* SnHfSr₂O₆ (#87), +2% uniaxial strain along [110]: SevenNet-0+D3(BJ) (machine-learned potential) min. optical phonon freq. at Γ (imag. as negative) -100.9 cm^-1
* Sn₂Pt (#225), on the lattice of PtGa2: GGA-PBE near-Fermi-level density of states (DOS, window half-width ≈ 0.2 eV) 0.275 states/eV per atom, Fermi-surface average of v_F 8.209 10⁵ m/s, polycrystalline shear modulus in the Voigt-Reuss-Hill approximation 27.29 GPa, Young's modulus (Voigt–Reuss–Hill average) 79.48 GPa, C11 351.3 GPa, C12 276.5 GPa
* Ga₃Ni₉C (#123), +0.75% biaxial strain in the (001) plane: GGA-PBE volume per atom 11.4 A^3/atom
* S (#152): r²SCAN calculated minimum vertical band gap 2.710 eV
* NiPtIr₂Si₄ (#6): GGA-PBE volume per atom 14.3 A^3/atom
* zinc-blende GaP: HSE calculated minimum vertical band gap 2.539 eV; vs expt.: smallest direct gap = 2.77 eV (E0 transition)
* CdZn3O4 (Amm2): MACE-MPA-0 (machine-learned potential) min. optical phonon freq. at Γ (imag. as negative) 42.82 cm^-1
* MgCd₃S₂Se₂ (#35): MACE-MPA-0+D3(BJ) (machine-learned potential) enthalpy of formation -0.81 eV atom⁻¹
* In₃Cd₂RhCe (#115), +3% biaxial strain in the (100) plane, other dimensions held: GGA-PBEsol magnetic moment 0.10 μB per atom
* TiHfY₂O₇ (#8), +1% biaxial strain in the (100) plane: GGA-PBE (remark: doubtful: the k-points may have missed a band edge, or a crossing of bands) average electron effective mass 4.61 m_0
* ZrNb3 (Cmmm), -1.2% biaxial strain in the (001) plane: GGA-PBEsol near-Fermi-level density of states (DOS, window half-width ≈ 0.2 eV) 1.572 states/eV per atom, Fermi-surface average of v_F 3.606 10⁵ m/s, energy difference ΔE with respect to the unstrained lattice 1.656 meV atom⁻¹, average in-plane stress (tensile positive) -1.159 GPa
* AlInNSb (#156), +1% uniaxial strain along [0001]: DFT-LDA near-Fermi-level density of states (DOS, window half-width ≈ 0.2 eV) 0.240 states/eV per atom, energy difference ΔE with respect to the unstrained lattice 0.942 meV atom⁻¹, applied uniaxial stress (σ > 0 for tension) 1.307 GPa
* CuTa (#221): EAM (force field) C11 157.0 GPa, C12 160.9 GPa, C44 98.40 GPa
* Al₂YLaO₆ (#123), +0.8% uniaxial strain along [001]: GGA-PBEsol strain averaged over the two transverse directions -0.195 %
* LuScO₃ (#167): GGA-PBE hole effective mass (harmonic mean over directions) 0.770 m_0
* Nb2AlN3 (P-6m2): GGA-PBEsol enthalpy of formation -1.20 eV atom⁻¹